Calculated properties

crystal & system & functional & highest harmonic wavenumber [cm-1] \\
\hline
[Cd(C$_{6}$H$_{5}$O$_{7}$)(OH)(H$_{2}$O)]2- (solvent: water) & roughly trigonal bipyramidal, singlet, ligand bound by 1 alcohol OH and 2 carboxyl O, protonated at coordinated alcohol O; ligand, in any protonation state: citrate & B3LYP-D4/C-PCM with no outer waters & 3815 \\